{"compound": "Mg2Zn3O5", "space_group": "R3m", "method": "SevenNet-l3i5 (machine-learned potential)", "remark": "without LO-TO splitting", "top optical phonon [cm-1]": 581}